Simulation summary

[r2SCAN+rVV10] CsKNaSb [No. 164]: calculated minimum direct energy gap = 0.85 eV, calculated electronic band gap E_g with SOC included = 0.70 eV
[HSE06] NbS2Cl2 [No. 12]: calculated minimum direct energy gap = 2.40 eV, calculated electronic band gap E_g with SOC included = 2.40 eV; vs lab value: band gap = 1.89 eV (single crystal, 298 K, indirect, optical absorption)
[HSE06] Hf2V2O8(SO4) [No. 9]: calculated minimum direct energy gap = 4.67 eV, calculated electronic band gap E_g with SOC included = 4.59 eV, calculated E_g^dir (with SOC) = 4.67 eV
[HSE06] BaSbO2At [No. 63]: calculated minimum direct energy gap = 3.57 eV, calculated electronic band gap E_g with SOC included = 2.80 eV, calculated E_g^dir (with SOC) = 2.99 eV
[HSE06] C12H11Br4NO2 [No. 4]: calculated minimum direct energy gap = 5.11 eV, calculated electronic band gap E_g with SOC included = 5.05 eV
[HSE06] LiGaI4 [No. 14]: calculated minimum direct energy gap = 3.49 eV, calculated electronic band gap E_g with SOC included = 3.07 eV, calculated E_g^dir (with SOC) = 3.18 eV
[HSE06] K2Y2TiS6 [C2/m]: calculated minimum direct energy gap = 2.44 eV, calculated electronic band gap E_g with SOC included = 2.20 eV
[HSE06] CaCo2F6 [No. 162]: calculated minimum direct energy gap = 5.07 eV
[HSE06] (H3O)Ga(H5O2)F5·2H2O [No. 7]: calculated minimum direct energy gap = 7.83 eV, calculated electronic band gap E_g with SOC included = 7.75 eV
[HSE06] RbKSiSe3 [No. 12]: calculated minimum direct energy gap = 3.02 eV, calculated electronic band gap E_g with SOC included = 2.88 eV
[HSE06] ScPS4 [No. 2]: calculated minimum direct energy gap = 2.89 eV, calculated electronic band gap E_g with SOC included = 2.73 eV
[HSE06] KNaGa2H8 [No. 166]: calculated minimum direct energy gap = 6.06 eV, calculated electronic band gap E_g with SOC included = 5.57 eV
[HSE06] Yb2(CN2)3 [No. 167]: calculated minimum direct energy gap = 3.32 eV
[r2SCAN+U] CaCr2O4 [Pmmn]: calculated minimum direct energy gap = 3.26 eV
[HSE06] CsK2PuF6 [No. 146]: calculated minimum direct energy gap = 3.52 eV
[HSE06] MgHfO3 [No. 62]: calculated minimum direct energy gap = 6.09 eV, calculated electronic band gap E_g with SOC included = 6.08 eV, calculated E_g^dir (with SOC) = 6.08 eV
[HSE06] LiAgPu2S4 [No. 10]: calculated minimum direct energy gap = 2.12 eV
[HSE06] CsNaZrSe3 [No. 63]: calculated minimum direct energy gap = 2.30 eV, calculated electronic band gap E_g with SOC included = 2.22 eV
[r2SCAN+rVV10] BaYAuSeS2 [No. 63]: calculated minimum direct energy gap = 1.85 eV, calculated electronic band gap E_g with SOC included = 1.76 eV
[HSE06] Sr3TbRhO6 [No. 167] (remark: 4f levels left out): calculated minimum direct energy gap = 4.13 eV
[GW (G₀W₀@r2SCAN)] NiMnF6 [R-3]: calculated minimum direct energy gap = 4.26 eV, calculated electronic band gap E_g with SOC included = 3.82 eV, energy separation between the spin-up and spin-down valence band maxima = 0.82 eV, magnitude of the conduction-band-edge exchange splitting = 0.41 eV, quasi-particle pole strength at the valence band top = 0.63, renormalisation factor Z at the conduction-band minimum = 0.68
[HSE06] C11H12ClO4P [No. 2]: calculated minimum direct energy gap = 3.53 eV, calculated electronic band gap E_g with SOC included = 3.53 eV
[HSE06] C6H8BrNO [No. 14]: calculated minimum direct energy gap = 4.96 eV, calculated electronic band gap E_g with SOC included = 4.77 eV
[HSE06] TlSr2Al2F11 [No. 139]: calculated minimum direct energy gap = 7.22 eV, calculated electronic band gap E_g with SOC included = 6.84 eV, calculated E_g^dir (with SOC) = 6.90 eV
[GW (G₀W₀@r2SCAN)] BaSb2O6 [No. 162]: calculated minimum direct energy gap = 5.79 eV, quasi-particle pole strength at the valence band top = 0.78, renormalisation factor Z at the conduction-band minimum = 0.84, calculated electronic band gap E_g with SOC included = 5.66 eV, calculated E_g^dir (with SOC) = 5.77 eV
[HSE06] C11H14ClNO [P-1]: calculated minimum direct energy gap = 4.72 eV, calculated electronic band gap E_g with SOC included = 4.55 eV
[r2SCAN+rVV10] Tl4PoBr2 [No. 122]: calculated minimum direct energy gap = 1.27 eV, calculated electronic band gap E_g with SOC included = 0.61 eV
[HSE06] NaIn2PuBr6 [No. 146]: calculated minimum direct energy gap = 3.03 eV
[r2SCAN+rVV10] Cs2Rb5O2Cl3 [No. 139]: calculated minimum direct energy gap = 1.09 eV
[HSE06] Cs3PbIn3Br8 [No. 166]: calculated minimum direct energy gap = 3.33 eV, calculated electronic band gap E_g with SOC included = 2.96 eV, calculated E_g^dir (with SOC) = 3.08 eV
[HSE06] double perovskite Nd2CoMnO6 (remark: 4f levels left out): calculated minimum direct energy gap = 3.00 eV
[HSE06] LiBaNb2O6F [No. 119]: calculated minimum direct energy gap = 4.13 eV, calculated electronic band gap E_g with SOC included = 3.33 eV